## Lu4C3 (lutetium carbide) in I-43d
r2SCAN+rVV10 results
formation energy: -0.5 eV per atom

## MnPdPt2O6 in P2/m
r2SCAN+U results
volume per atom: 11 Å³/atom

## Co3GeSi5 in P4/nmm
DFT-r2SCAN results
density: 5.61 g/cm³
formation energy with respect to competing phases: 48 meV atom⁻¹
energy of cohesion: 4.91 eV per atom
DOS at E_F: 0.38 per eV per atom

## Pd5CdS (palladium cadmium sulfide) in P4/mmm
DFT-r2SCAN results
ratio of the second-largest to the largest principal plasma energy: 0.90
α_sol (flat surface): 38 %
visible light transmission (VLT) at 10 nm film thickness: 24 %
negative of the ratio of the real to the imaginary part of the permittivity at 633 nm: 0.37
R at 633 nm: 62 %
polarization contrast in reflectance at 633 nm: 5 points